{"compound": "amorphous InGaZnO4", "system": "O atom (bonded to 1 In, 1 Ga and 1 Zn at 1.93 to 2.06 Å), defect-free, quenched sample 6", "method": "HSE06 on r²SCAN geometries", "remark": "such values missed their lab check; a learned potential made the glass", "quadrupole coupling C_Q of ¹⁷O [MHz]": 4.88}